Simulation summary

Crystal, Symmetry, Case, Functional, Result
CsGaTe2, Ama2, +2.25% shear strain between [100] and [001], optB88-vdW, calculated Eg (direct) 1.588 eV
Bi8Te3, R-3m, at 4 GPa, DFT (r2SCAN), volume per atom 32.8 A^3/atom